SnZrTeS3, phosphorus on the sulfur site (site 1 of 3) in a sheet, 1 of 18 replaced | r2SCAN meta-GGA | unit cell dimension a 3.671 Å | lattice constant b 6.684 Å | out-of-plane distance between the outermost atoms 3.576 Å | doped-site bond distance d_avg, averaged over the 3 nearest neighbours 2.540 Å | ΔA_atom/A_atom -0.507 %
thortveitite-type In2Ge2O7 (C2/m), rhenium on the germanium site, 1 of 8 replaced | r2SCAN meta-GGA | unit cell dimension a 6.702 Å | lattice constant b 8.905 Å | c 4.983 Å | lattice volume change on a per-atom basis 1.928 %
Pd2Si (P31m), Ni substituting for Si (site 2 of 2), 1 in 9 | DFT (PBEsol) | unit cell dimension a 6.437 Å | c 3.496 Å | lattice volume change on a per-atom basis 0.484 %
Cu2Co2MoTi3 (P4mm) | DFT (PBEsol) | unit cell dimension a 4.272 Å | c 5.766 Å
C-type Gd2O3, molybdenum on the gadolinium site (site 2 of 2), 1 of 16 replaced | DFT (PBEsol) | unit cell dimension a 10.66 Å | doped-site bond distance d_avg, averaged over the 6 nearest neighbours 2.171 Å | lattice volume change on a per-atom basis -1.613 %
Al4FeMn3 (P4/mmm), nickel on the iron site, 1 of 4 replaced | DFT (PBEsol) | unit cell dimension a 2.784 Å | c 12.75 Å | doped-site bond distance d_avg, averaged over the 8 nearest neighbours 2.453 Å | lattice volume change on a per-atom basis 1.138 %
PtPd3P (C2/m), Ir substituting for Pt, 1 in 6 | r2SCAN meta-GGA | unit cell dimension a 7.796 Å | lattice constant b 7.861 Å | c 5.290 Å | doped-site bond distance d_avg, averaged over the 2 nearest neighbours 2.313 Å | lattice volume change on a per-atom basis -0.234 %
CoMoNbTi (F-43m), nickel on the cobalt site, 1 of 8 replaced | DFT (PBEsol) | unit cell dimension a 6.147 Å | doped-site bond distance d_avg, averaged over the 8 nearest neighbours 2.674 Å | lattice volume change on a per-atom basis 0.219 %
K2Sb2SeTe3 (P1) | r2SCAN meta-GGA | unit cell dimension a 6.798 Å | lattice constant b 7.017 Å | c 7.680 Å
AlGa3Au4La2 (C222), palladium on the gold site (site 2 of 3), 1 of 12 replaced | DFT (PBEsol) | unit cell dimension a 6.214 Å | lattice constant b 6.278 Å | c 10.37 Å | doped-site bond distance d_avg, averaged over the 4 nearest neighbours 2.547 Å | lattice volume change on a per-atom basis -0.500 %
BiLa3Se2 (P-3m1) | r2SCAN meta-GGA | unit cell dimension a 4.464 Å | c 10.83 Å
BaPt2In (P63/mmc), Rb substituting for Ba, 1 in 8 | r2SCAN meta-GGA | unit cell dimension a 4.659 Å | c 11.19 Å | doped-site bond distance d_avg, averaged over the 14 nearest neighbours 3.688 Å | lattice volume change on a per-atom basis 0.977 %